Calculated properties

CCSD(T)//ωB97X-D3(BJ) run on the gas-phase dissociative electron attachment e⁻ + SiBr3 → SiBr2⁻ + Br (remark: not checked against measurements) finished: thermochemical threshold E_th(0 K) = 0.65 eV